Calculated properties

HSE06 ΔSCF on r2SCAN+rVV10 geometries run on bare monoclinic ZrO2(-111), N atom (in C12H29N3Ta; bonded to 2 C and Ta; one of 2 alike) of reacted Ta(NtBu)(NEt2)3 (split into C12H29N3Ta (on O and Zr) and C4H10N (on Zr)), coverage 0.56 per nm² (remark: not checked against measurements; other products may be lower) finished: shift in N 1s binding energy relative to N bonded to 2 C and Ta in gaseous TBTDET = 0.69 eV
PBEsol ΔSCF on r2SCAN+rVV10 geometries run on clean Ru(0001), N atom (bonded to 2 C and Zr) of intact adsorbed Zr(NEtMe)4, 0.63 nm⁻² coverage (remark: not checked against measurements; the hole is probably overscreened in this small cell; a charge-transfer final state, so the main line may lie higher) finished: core-level N 1s binding-energy shift (relative to N bonded to 2 C and Zr in gaseous Zr(NEtMe)4, after adding the adsorbate-free surface's work function) = 0.24 eV
r2SCAN ΔSCF run on wurtzite AlN [P63mc], Ga on Al's site next to interstitial N, charge -3, atom: N with 5 Al at 1.77 to 2.03 Å, part of the defect (remark: such values missed their lab check) finished: N 1s XPS chemical shift relative to the defect-free host = -3.76 eV, initial-state N 1s binding-energy shift with respect to the pristine crystal = -3.64 eV, core-hole screening component of the nitrogen 1s XPS chemical shift vs. the defect-free crystal = -0.12 eV
r2SCAN ΔSCF run on α-GaN, Pb-for-Ga substitution, charge +1, atom: N with 3 Ga at 1.96 Å and 1 Pb at 2.14 Å, 2.1 Å from the defect (remark: such values missed their lab check) finished: N 1s XPS chemical shift relative to the defect-free host = 0.61 eV, initial-state N 1s binding-energy shift with respect to the pristine crystal = 0.89 eV, core-hole screening component of the nitrogen 1s XPS chemical shift vs. the defect-free crystal = -0.28 eV